First-principles data

Calculations on gaseous iPrOH (name: isopropanol) with G0W0@ωB97X-D3(BJ)//ωB97X-D3(BJ) (remark: not checked against measurements) yield a binding energy of occupied level 11 (counted from the highest, with levels of like energy grouped) of 22.7 eV, a binding energy of occupied level 12 (counted from the highest, with levels of like energy grouped) of 24.9 eV and a binding energy of occupied level 13 (counted from the highest, with levels of like energy grouped) of 31.7 eV.
Calculations on gaseous GeCl2(C2H4) (name: dichloro(ethylene)germanium) with G0W0@ωB97X-D3(BJ)//ωB97X-D3(BJ) (remark: not checked against measurements) yield a binding energy of occupied level 11 (counted from the highest, with levels of like energy grouped) of 20.5 eV, a binding energy of occupied level 12 (counted from the highest, with levels of like energy grouped) of 24.1 eV, a binding energy of occupied level 13 (counted from the highest, with levels of like energy grouped) of 25.1 eV and a binding energy of occupied level 14 (counted from the highest, with levels of like energy grouped) of 25.3 eV.